First-principles data

With r2SCAN+D3(BJ), we obtain for a (001) slab of monoclinic Ag2CO3 (thickness t = 9.8 Å) a specific surface energy of 0.64 J/m².
Calculations on a (110) slab of ordered In0.5Ga0.5N [I-42d, tetragonal] (thickness t = 6.8 Å) with DFT-PBEsol (remark: doubtful: it includes the strain energy of another functional's geometry) yield a specific surface energy of 1.63 J/m².
With PBEsol+D3, we obtain for the (001) surface of GeSiO4 [P21/c] (7.1 Å film) (remark: doubtful: it includes the strain energy of another functional's geometry) a specific surface energy of 2.26 J/m².
With DFT-PBE, we obtain for LaSbO4 [Pbcn, orthorhombic] (remark: doubtful: it includes the strain energy of another functional's geometry) a formation energy of -2.39 eV atom⁻¹.
With RPBE, we obtain for a (110) slab of ordered Sc0.6In0.2Al0.2N [I4mm, tetragonal] (thickness t = 6.6 Å) a calculated direct band gap of 1.173 eV.
Calculations on neutral Al_Sb in cubic AlSb (supercell of 32 atoms) with vdW-DF (remark: doubtful) yield a net spin magnetization integrated over the cell of 0.232 μB and a maximum atom-resolved spin moment of 0.046 μB.
With DFT (LDA), we obtain for neutral V_Sb in SbAs [R3m, rhombohedral] (As-rich limit, 32-atom supercell) a ΔEf of 1.73 eV.
Calculations on neutral Sn_Ti (site 2 of 3) in Ti5SnN6 [C2/m, monoclinic] (24-atom simulation cell, with respect to the elemental phases) with PET-OMat-S (machine-learned potential) yield a ΔEf of 6.52 eV.
Calculations on Si2CGe [I-42d, tetragonal] with DFT-PBEsol yield a G_Hill of 96.58 GPa, a Young's modulus (Voigt–Reuss–Hill average) of 233.3 GPa, an elastic tensor component C11 of 231.6 GPa, an elastic tensor component C12 of 79.93 GPa, an elastic tensor component C13 of 90.96 GPa and an elastic tensor component C33 of 211.9 GPa.
With DFT-r2SCAN, we obtain for TiVGe2Si2 [F222, orthorhombic] a cell volume per atom of 14.2 Å3/atom.
With DFT-r2SCAN, we obtain for a (100) slab of GaSb [I-4m2, tetragonal] (thickness t = 11.1 Å) an average DOS within approximately ±0.2 eV of the Fermi level of 0.319 states/eV per atom.
Calculations on Tl3SiF7 [P4/mbm, tetragonal] with RPBE (remark: doubtful: it includes the strain energy of another functional's geometry) yield a formation energy of -2.42 eV atom⁻¹.
Calculations on the (110) surface of zinc-blende GaP [F-43m] (5.8 Å film) with DFT-r2SCAN yield a calculated direct band gap of 1.067 eV. Measurements on bulk GaP (zincblende, F-43m) find a smallest direct gap of 2.78 eV (300 K, at zone centre).
With SevenNet-l3i5 (machine-learned potential), we obtain for neutral Sc_i in Ba2CuScO4 [P4/mmm, tetragonal] (32-atom simulation cell, with respect to the elemental phases) a ΔEf of 1.16 eV.
With DFT-PBE, we obtain for Mn_Zn (site 1 of 2) in ordered Mg0.4Cd0.2Zn0.4O [R3m, rhombohedral] (16.7% Mn-doped) a unit cell dimension a of 3.324 angstrom, a cell length c of 41.39 angstrom, an average distance from the impurity site to the 4 nearest atoms of 2.025 angstrom and a change in average atomic volume of 0.387 %.
Calculations on neutral H_i in ordered Ga0.5Sc0.5N [P-4m2, tetragonal] (supercell of 32 atoms) with DFT-PBE yield a calculated widest band gap in the vicinity of the Fermi level of 1.823 eV and a calculated energy separation between the highest filled and lowest empty states of 0.000 eV.
Calculations on a (001) slab of Mn [Fm-3m, cubic] (thickness t = 14.0 Å) with DFT-PBE (remark: doubtful) yield an avg. NN distance rNN of 2.445 angstrom, a slab thickness d between the centres of the outermost atoms of 12.12 angstrom and a shortest nearest-neighbor distance of 2.414 angstrom.
With DFT-PBE, we obtain for a (110) slab of B2 HfCo [Pm-3m, cubic] (thickness t = 11.2 Å) a workfunction of 3.93 eV.
With DFT-PBE, we obtain for a (110) slab of rock-salt PbSe (thickness t = 13.2 Å) an electron affinity (EA) of 3.75 eV. Measurements on PbSe (Fm-3m) find an electron affinity of 4.2 eV.
With DFT-PBE, we obtain for a neutral C vacancy (site 1 of 8) in SiC4 [R3m] (40-atom cell) a calculated energy separation between the highest filled and lowest empty states of 0.000 eV.
With DFT-PBEsol, we obtain for a (100) slab of InGaAlAs3 [Imm2, orthorhombic] (thickness t = 8.2 Å) an electron affinity (EA) of 4.10 eV.
With DFT-PBE, we obtain for a (110) slab of ordered Ge0.5Si0.5C [I-42d, tetragonal] (H-passivated thin film, t = 6.4 Å) a distance between the slab's top and bottom atomic planes, not counting H of 4.774 angstrom and a closest contact distance among atoms other than hydrogen of 1.872 angstrom.
With DFT-HSE06, we obtain for neutral V_Al in ordered Sc0.25Ga0.5Al0.25N [P3m1, trigonal] (supercell of 32 atoms) a maximum atom-resolved spin moment of 0.552 μB.
With WC, we obtain for a (100) slab of In2AlAs2Sb [Imm2, orthorhombic] (thickness t = 6.4 Å) (remark: doubtful: it includes the strain energy of another functional's geometry) a specific surface energy of 0.60 J/m².
Calculations on a (001) slab of Ge2Si [C2/c, monoclinic] (H-passivated thin film, t = 6.5 Å) with DFT-PBEsol yield an electron affinity (EA) of 3.58 eV.
Calculations on neutral Sb_Se in a sheet of Sb2SeTe2 (supercell of 35 atoms) with DFT-PBE (remark: doubtful) yield a workfunction of 4.94 eV.
Calculations on a (001) slab of Ta2NbSi6 [C222, orthorhombic] (thickness t = 6.6 Å) with DFT-PBEsol (remark: doubtful: it includes the strain energy of another functional's geometry) yield a specific surface energy of 2.64 J/m².
Calculations on ZrMo2S6 [Cm, monoclinic] with DFT-PBE (remark: doubtful: it includes the strain energy of another functional's geometry) yield a formation energy of -0.94 eV atom⁻¹.
Calculations on Cl substituting for S in Mo2SSe3 [P3m1] (1 in 4) with rev-vdW-DF2 yield a calculated widest band gap in the vicinity of the Fermi level of 0.509 eV and a calculated energy separation between the highest filled and lowest empty states of 0.000 eV.
Calculations on ordered Sc0.75In0.25N [C2/m, monoclinic] with DFT-PBEsol yield a calculated VBM–CBM gap of 0.94 eV.
With DFT-PBE, we obtain for a (110) slab of zinc-blende InN (thickness t = 8.9 Å) an electron affinity (EA) of 4.76 eV. When InN (P63mc) is measured, the electron affinity is 5.8 eV (approximate value).
With rev-vdW-DF2, we obtain for Nb_Mo (site 2 of 2) in ordered W0.25Mo0.75N [P-3m1, trigonal] (site fraction 1/12) an average DOS within approximately ±0.4 eV of the Fermi level of 0.375 states/eV per atom.